| Compound | System | Theory | Remark | O K-edge onset energy (σ = 0.25 Mb) [eV] | Centre of gravity of the oxygen K-edge X-ray absorption spectrum over 528–548 eV [eV] | Oxygen K-edge absorption peak energy (1st of 2 peaks) [eV] | O K-edge absorption peak energy (2nd of 2 peaks) [eV] |
|---|---|---|---|---|---|---|---|
| amorphous In-Zn oxide (In:Zn = 1:2) | O atom (neighbours Zn at 2.04 Å (which has 4 O), In at 2.11 Å (5 O), In at 2.19 Å (5 O), In at 2.33 Å (6 O)), defect-free, quenched sample 2, 1 eV broadening, energy scale calibrated to ZnO's measured peak | LAK with a full core hole on r²SCAN geometries | such values missed their lab check; a learned potential made the glass | 531.57 | 538.13 | 533.3 | 537.6 |